GaSe in P-6m2, neutral Ga-on-Se antisite (site 1 of 2), 32-atom cell, Ga-rich by optB86b-vdW (remark: doubtful: it includes the strain energy of another functional's geometry) => defect formation energy 1.59 eV
ordered Ge0.3Si0.7 in P1, no. 1, neutral native Si interstitial, 30-atom cell, Ge-rich by PET-OMAD-S (machine-learned potential) => defect formation energy 3.29 eV
TiSnS4 in P-3m1, no. 164, neutral S on the Sn site, 24-atom cell, from the pure elements by SevenNet-0+D3(BJ) (machine-learned potential) => defect formation energy 2.59 eV
TaVC in P3m1, no. 156, neutral vanadium on the Ta site, 27-atom cell, from the pure elements by r2SCAN => defect formation energy 0.23 eV
ordered Hf0.75Zr0.25O2 in I-42m, no. 121, neutral native Zr interstitial, 24-atom cell, from the pure elements by PBEsol (remark: doubtful) => defect formation energy 3.19 eV
WTiC2 in P-6m2, neutral Ti interstitial, 32-atom cell, from the pure elements by PET-OMat-S (machine-learned potential) => defect formation energy 1.86 eV
Ti3GeO8 in Cm, neutral O vacancy (site 6 of 8), 36-atom cell, from the pure elements by LAK (remark: doubtful: it includes the strain energy of another functional's geometry) => defect formation energy 5.78 eV
ordered Sn1.5Ge1.5N4 in R3, no. 146, neutral native Ge interstitial, 28-atom cell, from the pure elements by PBEsol => defect formation energy 2.80 eV
SnGeSeTe in R3m, no. 160, neutral Sn monovacancy, 28-atom cell, from the pure elements by PBE (remark: doubtful) => defect formation energy 0.97 eV
Cu3Al in Pmmm, no. 47, neutral Al monovacancy, 32-atom cell, Al-rich by PBEsol => defect formation energy 1.69 eV
InGa2Al3N6 in P3m1, no. 156, neutral In on the Ga site (site 2 of 2), 36-atom cell, from the pure elements by SevenNet-l3i5 (machine-learned potential) => defect formation energy 1.55 eV
Ge2As2Te5 in P-3m1, no. 164, neutral Te on the As site, 36-atom cell, from the pure elements by PBE+rVV10L (remark: doubtful: it includes the strain energy of another functional's geometry) => defect formation energy 0.51 eV
Mo4S3Se4Te in Pm, no. 6, neutral S monovacancy (site 3 of 3), 24-atom cell, from the pure elements by PET-OMat-S+D3(BJ) (machine-learned potential) => defect formation energy 3.73 eV
HfZr2TiO8 in P-42m, no. 111, neutral Ti on the Zr site, 24-atom cell, from the pure elements by PBE => defect formation energy 1.83 eV
germanium (Ge) in P43212, no. 96, neutral monovacancy (site 1 of 2), 24-atom cell, from the pure elements by GFN1-xTB (tight binding) => defect formation energy 1.18 eV
Sr2MgReO6 in Fm-3m, neutral Mg vacancy, 40-atom cell, from the pure elements by MACE-MPA-0 (machine-learned potential) => defect formation energy 3.92 eV